First-principles data

formula  symmetry  system  method  remark  result
HfO2/SiO2 (Al-doped) on Si(001)  -  O atom (bonded to 1 Si at 1.59 Å and 1 Hf at 1.95 Å with an angle of 122°; 1.0 Å into the amorphous HfO2 from the SiO2/HfO2 interface nearest the channel's lower face) in a stack  PBEsol ΔSCF on HSE06 geometries  atoms' shifts narrowly missed their lab check; one small model of the interface; a final state kept from drawing electrons into an empty level; includes this model's interface dipole  ΔBE(O 1s) vs. the interior mean of the a-SiO2 on the channel's top surface -0.63 eV; O 1s initial-state shift with respect to the average binding energy in the interior of the amorphous SiO2 on top of the channel 0.08 eV; core-hole screening component of the oxygen 1s XPS shift from the mean peak position inside the amorphous SiO2 covering the channel's top face -0.71 eV
C (carbon)  Fd-3m  oxygen substitutional (O(C)), charge -2, atom: O with 2 C at 1.37 Å, part of the defect  HSE06 ΔSCF on r2SCAN geometries  such values missed their lab check  O 1s core-level binding energy shift relative to interstitial O in charge state 0 -2.18 eV